Calculated properties

crystal & system & theory & remark & ⟨E⟩ over all locally relaxed O sites minus E of the most stable configuration found, charge state +2 [eV] \\
\hline
V_O in a-In-Ga-Zn-O (In:Ga:Zn = 5:1:3) & S2 (168-atom structural model) & r²SCAN & a learned potential made the glass; not checked against measurements & 1.68 \\